Computed values

r2SCAN run on intermetallic PtAgCuAl [Pmmm, orthorhombic] finished: density of states within about 0.2 eV of the Fermi level = 0.344 states/eV per atom, mean Fermi velocity = 7.750 10⁵ m/s
LDA run on Hf2Nb2CN3 [Pm, monoclinic], (001) in-plane biaxial strain of -0.75% finished: density of states within about 0.2 eV of the Fermi level = 0.278 states/eV per atom